First-principles data

Within HSE, Cr4IrRh3 (I4/mmm) (remark: doubtful: the cell and its end members may not have kept one structure) is found to have a CrRh–CrIr mixing energy (P4/mmm endmembers as reference) of -6.894 meV per atom.